Computed values

amorphous SiO2 carrying 2.1 O-bound trimethylsilyl groups and 2.1 OH on each square nanometer, etch step (*O)3Si(OH) + H2O(g) → (*O)2Si(OH)2 + *OH (H2O breaking the Si-O back bond), at the silicon atom originally bound to oxygen at 1.60, 1.61, 1.62 and 1.65 Å, with the 1.65 Å bond being cleaved, 1.45 nm² slab model
functional: HSE06-D3(BJ)//r2SCAN+rVV10 with a ωB97M-V cluster correction
remark: r2SCAN+rVV10 missed its lab check on barriers; a higher saddle may lie on the way; one patch of a glass that a learned potential made; one site of one small amorphous model
E_act (adsorbed reactants → TS): 1.54 eV
ΔE‡ measured from the separated reactants: 1.07 eV
back-reaction barrier: 1.12 eV

NH2/NH-terminated β-Si3N4(0001) (6.0 NH2/nm², 6.0 NH/nm²), etch step (*N)2ZrF2 + H2O(g) → (*N)ZrF2(OH) + *NH (H2O breaking the Zr-N back bond; once the site has reacted with 1 HF; Zr in place of the reacting Si atom; the site also has a dative bond to *NH; the site also has a dative bond to *NH2), 1.50 nm² surface cell
functional: HSE06-D3(BJ)//r2SCAN+rVV10
remark: r2SCAN+rVV10 missed its lab check on barriers
E_act (adsorbed reactants → TS): 1.38 eV
ΔE‡ measured from the separated reactants: 0.77 eV
back-reaction barrier: 1.34 eV

TiN(111), with a full layer of O in the places of the next N, and H on one O in three, reaction OH* + aniline → NHPh* + H2O, 0.93 nm² cell
functional: optB88-vdW//r2SCAN+rVV10
remark: r2SCAN+rVV10 missed its lab check on barriers
surface reaction barrier starting from the adsorbed state: 3.39 eV
transition-state energy referenced to the reactants at infinite separation: 2.36 eV

H/Si0.5Ge0.5(100)-(2×1) (two H per dimer, one on each atom), reaction Ge-H* + PH3 → Ge-PH2* + H2, 1.22 nm² supercell
functional: HSE06-D3(BJ)//r2SCAN+rVV10
remark: r2SCAN+rVV10 missed its lab check on barriers; one random arrangement of the alloy
surface reaction barrier starting from the adsorbed state: 2.24 eV
transition-state energy referenced to the reactants at infinite separation: 1.91 eV

Ge(111) with a monolayer of H (one on each outermost Ge atom), etch step (*Ge)3GeH + H2O(g) + H2O(g) → (*Ge)3Ge(OH) + H2(g) + H2O(g) (H2O replacing H, with a second H2O as the proton's relay), 1.25 nm² surface cell
functional: r2SCAN+rVV10
remark: this method missed its lab check on barriers
E_act (adsorbed reactants → TS): 1.55 eV
ΔE‡ measured from the separated reactants: 1.02 eV
Ea,rev (from adsorbed products): 1.43 eV
overall Ea (max. rise from any state to a later one, incl. desorption): 1.55 eV

dimer-reconstructed Si(100)-(2×1) surface with each dimer atom capped by one H, etch step (*Si)SiF3 + HF(g) + HF(g) → *SiH + HF(g) + SiF4(g) (HF breaking the last Si-Si back bond, with a second HF as the proton's relay; once the site has reacted with 2 HF), 1.18 nm² surface cell
functional: HSE06-D3(BJ)//r2SCAN+rVV10
remark: r2SCAN+rVV10 missed its lab check on barriers
E(TS) − E(adsorbed state): 1.82 eV
energy of the TS referenced to the separated reactants: 1.20 eV
reverse barrier height referenced to an intermediate: 2.97 eV

Si(001)-(2×1), otherwise clean, 1 subsurface Sn atom under the site, reaction H* + H* → H2(g) (recombinative desorption) at neighbouring atoms of two dimers in one row (Si-H and Si-H), 2.36 nm² surface cell
functional: HSE06-D3(BJ)//r2SCAN+rVV10
remark: r2SCAN+rVV10 missed its lab check on barriers
energy barrier: 1.94 eV
Ea,rev (from adsorbed products): 0.29 eV

amorphous Al2O3 with 7.2 OH/nm², reaction O-H* + AlMe3 → O-AlMe2* + CH4 (AlMe3 = trimethylaluminium), 1.11 nm² supercell
functional: ωB97M-V//r2SCAN+rVV10
remark: r2SCAN+rVV10 missed its lab check on barriers; a lower path may exist; includes a surface proton's move; one patch of a glass that a learned potential made; the slab has a lower form
surface reaction barrier starting from the adsorbed state: 0.56 eV